- Ca8Ag2Bi [C2/m], neutral Bi vacancy, Bi-rich: DFT-r2SCAN (remark: Another defect let the crystal relax to a form that is 14 meV per atom lower, so the crystal is unstable at 0 K, and these numbers are for the undistorted form) defect formation energy 2.76 eV
- ZrNi2P2 [I4/mmm], (101) surface, ending in P over Ni: DFT-r2SCAN outer atoms move out from slab middle (P) 0.02 Å
- (1 0 0) C14H12N4PbS2 surface [Pc], terminated by S (out of HS) over half a layer of C, N and Pb and, on the other side, terminated by H over half a layer of C, N, H (out of HS) and C: r²SCAN+rVV10 mean surface energy 0.22 J/m², filled surface states above valence top 0.20 eV, mean tensile surface stress averaged over directions 0.0 N/m
- AgBiSCl2 [Cmcm], substitutional nitrogen on the sulfur site: r²SCAN with HSE06 band edges transition level above valence band (0/-1) 0.64 eV, transition level below conduction band (0/-1) 1.32 eV